Simulation summary

According to PET-OMat-S (machine-learned potential), YSc2GaN4 in Cmmm, No. 65 has a formation energy of -1.37 eV per atom.
According to HSE06+D3(BJ), MgAl2SnO6 in P-3m1, No. 164 has a computed energy band gap of 1.59 eV.
At the PET-OMat-S (machine-learned potential) level, ZrZn2Si in P4/mmm, No. 123 shows an isotropic shear modulus μ (Hill approximation) of 56.07 GPa, a Hill-averaged Young's modulus of 141.3 GPa, an elastic modulus C11 of 178.8 GPa, an elastic modulus C12 of 80.24 GPa, an elastic modulus C13 of 62.55 GPa and an elastic modulus C33 of 130.4 GPa.
At the MACE-MPA-0 (machine-learned potential) level, TiCuZnIn in F-43m, No. 216 shows a lowest optical phonon frequency at Γ (imaginary shown as negative) of 116.0 cm^-1.
According to HISS, CrB-type scandium monosilicide in Cmcm, No. 63 (remark: without LO-TO splitting) has a highest-frequency Γ mode without LO–TO splitting of 413 cm^-1.
At the HSE06 level, ZnTiF6 in Fm-3m (remark: doubtful) shows a reciprocal of the direction-averaged inverse hole effective mass of 1.122 m_0.
According to MVS, Al4SbN3 in Cm, No. 8 has a computed energy band gap of 0.00 eV.
At the GAM level, LaIrCu in P-6m2, No. 187 (remark: doubtful: it relaxed to a cell whose proportions differ from the given one's by over 8%) shows a N(E) within ~0.2 eV of EF of 0.565 states/eV per atom, a Fermi velocity averaged over the Fermi surface of 3.598 10⁵ m/s, an isotropic shear modulus μ (Hill approximation) of 25.54 GPa, a Hill-averaged Young's modulus of 68.95 GPa, an elastic modulus C11 of 135.3 GPa and an elastic modulus C12 of 86.38 GPa.
At the MS-B86bl level, GaAl2P3 in I-4m2, No. 119 (-2% biaxial strain in the (001) plane) shows an atomic volume of 20.4 Å³ per atom.
According to MACE-MPA-0 (machine-learned potential), Ti2Pt2NiCuAl2 in P-4m2, No. 115 (-2% uniaxial strain along [001]) (remark: without LO-TO splitting) has a highest-frequency Γ mode without LO–TO splitting of 307 cm^-1.
At the HISS level, Ta2ZrWC2 in P3m1, No. 156 (on the lattice of Ta2NbWC2) shows a computed energy band gap of 0.00 eV.
According to r²SCAN, Sc2Pd2HgAu in Amm2, No. 38 has a formation energy of -0.83 eV per atom.
At the AM05 level, BaSr2CaSe4 in P2/m, No. 10 shows a computed energy band gap of 1.98 eV.
At the r2SCAN+SOC level, NaCaLuH6 in P-6, No. 174 shows an electron effective mass m* of 1.02 m_0.
At the r²SCAN level, Zn4Se3Te in Cm, No. 8 shows an atomic volume of 24.2 Å³ per atom.
According to LDA, Y3As2Bi in P-3m1, No. 164 (+1.6% biaxial strain in the (0001) plane) has a N(E) within ~0.2 eV of EF of 0.187 states/eV per atom.
At the PET-MAD-S 1.6 (machine-learned potential) level, SnSi7 in P3m1, No. 156 (+2.4% biaxial strain in the (0001) plane) shows an elastic strain energy of 13.60 meV atom⁻¹ and an average in-plane stress (tensile positive) of 4.024 GPa.
According to r²SCAN, In4P3As in P-43m, No. 215 (on the lattice of In4P3Sb) has an average nearest-neighbor distance of 2.621 angstrom and an average distance from the As site to its 4 nearest neighbors of 2.667 angstrom.
At the WC level, Ba2CaLaSb2 in P-4m2, No. 115 (on the lattice of Ba2CaScSb2) shows a computed energy band gap of 0.00 eV.
At the MS0 level, Ir2CuGa in Fm-3m shows an atomic volume of 13.0 Å³ per atom.
According to LDA, CaSn2 in P-3m1, No. 164 (+4.5% uniaxial strain along [11-20]) has a lowest optical phonon frequency at Γ (imaginary shown as negative) of 137.2 cm^-1.
According to PBEsol, Sc2ZrZn in P4mm, No. 99 has a ρ(300 K) of 96.9 uOhm cm.
According to r²SCAN, Mg2Sc2MoWO8 in C2/m, No. 12 (+1.5% uniaxial strain along [010]) (remark: not the ground state; doubtful: two programs disagree under PBEsol) has a maximum spin magnetic moment on a single atom of 1.569 μ_B and an elastic strain energy of 1.745 meV atom⁻¹.
At the r²SCAN level, CuNiSn4 in P4/mmm, No. 123 shows a mass per unit volume of 7.829 g/cm^3, an average nearest-neighbor distance of 2.726 angstrom, a lattice parameter a of 4.463 angstrom, a cell length c of 6.358 angstrom and an average distance from the Cu site to its 8 nearest neighbors of 2.761 angstrom.
According to r²SCAN, Pd4AuIn in C2/m, No. 12 (at 9 GPa) has a largest In–ligand distance in the first coordination shell of 2.830 angstrom and a change in cell volume of -4.735 %.
According to vdW-DF-cx, La2CdSi2 in Immm, No. 71 has an atomic volume of 24.1 Å³ per atom.
According to HSE06, Ag5Al in P4/mmm, No. 123 (at 1.5 GPa) has a N(E) within ~0.2 eV of EF of 0.243 states/eV per atom.
According to r²SCAN, SrPbCu4O4 in I-4m2, No. 119 has a reciprocal of the direction-averaged inverse hole effective mass of 0.891 m_0 and a maximum zone-centre phonon frequency ω_max of the modelled cell of 606.4 cm^-1.
According to MACE-MPA-0 (machine-learned potential), AgCuIn2Se4 in I-4, No. 82 has an atomic volume of 27.2 Å³ per atom.
At the r²SCAN level, NaCaAs in F-43m shows a mass per unit volume of 2.764 g/cm^3, an average nearest-neighbor distance of 2.997 angstrom, a lattice parameter a of 6.922 angstrom and an average distance from the As site to its 8 nearest neighbors of 2.997 angstrom.
According to rVV10, WNbS2Se2 in R3m, No. 160 has a lowest optical phonon frequency at Γ (imaginary shown as negative) of 23.35 cm^-1.
At the PBEsol level, HfScSi in Ima2, No. 46 (remark: without LO-TO splitting) shows a highest-frequency Γ mode without LO–TO splitting of 323 cm^-1.